ZrFe4Si2 [P42/mnm] was studied in DFT-PBEsol, where its E_form equals -0.59 eV per atom.

Within WC, tetragonal Ga2In2Mg (100) [P4/mbm] (3.6-Å-thick slab) is found to have a work function φ of 3.64 eV.

honeycomb layered Na3SbCo2O6 (010) (9.1-Å-thick slab) was studied in r2SCAN+rVV10, where its VBM depth below vacuum equals 3.83 eV.

Within DFT (LDA), trigonal U2AsN2 (11-20) [P-3m1] (7.6-Å-thick slab) is found to have a work function φ of 3.27 eV.

Within DFT-r2SCAN, Li at the Zn position (next to 2 Sc, 2 Y and 10 Zn) in tetragonal Zn6ScY [P4/mmm] (1 in every 24 substituted) is found to have a lattice constant a of 4.545 Å, a lattice parameter c of 6.454 Å, a mean distance between the dopant and its 14 nearest neighbours of 2.956 Å and a change in average atomic volume of -0.020 %.

A neutral Ir vacancy in UIrGa5 [P4/mmm] (28-atom cell) was studied in DFT (LDA) (remark: doubtful), where its electron spin polarization in an energy window around EF equals 10.49 % and its largest single-site spin moment (m_max) equals 1.427 μB.

orthorhombic Au3Pd4 (010) [Immm] (3.9-Å-thick slab) was studied in DFT-HSE06, where its work function φ equals 5.01 eV.

Within DFT-PBEsol, rhombohedral SnInAu2 [R3m] is found to have an E_form of -0.13 eV per atom.

A neutral vacant Zr site in monoclinic ZrCuI6 [C2] (supercell of 32 atoms) was studied in DFT (LDA), where its net spin magnetic moment per cell equals 1.917 μB and its largest single-site spin moment (m_max) equals 0.382 μB.

The (010) surface of FeSb2 [Pnnm] (16.1 Å film) was studied in r2SCAN+rVV10 (remark: doubtful: it includes the strain energy of another functional's geometry), where its surface energy equals 0.98 J m⁻².

Within DFT-r2SCAN, cubic Fe2HfGe [Fm-3m] is found to have an incompressibility of 215 GPa.

Within WC, a (100)-cut slab of Ba2OHI (film thickness ~12 Å, plane indexed on the ordered lattice, Sr replacing the outermost Ba atoms) is found to have an E_vac − E_CBM of 1.08 eV.